DFT results

- SnVMo₂S₈ (Imm2): HSE06+D3(BJ) magnetic moment 0.09 μB per atom
- Ta5W2CN6 (P3m1): vdW-DF3-opt2 (remark: doubtful: it includes the strain energy of another functional's geometry) formation energy -0.93 eV per atom
- Ir₂CaO₆(112̄0) slab (P3̄1m), d_slab = 5.2 Å: r²SCAN surface energy 1.24 J/m²
- In₂Mg₇(101̄1) slab (P3̄1m), d_slab = 8.1 Å: r²SCAN surface energy 0.68 J/m²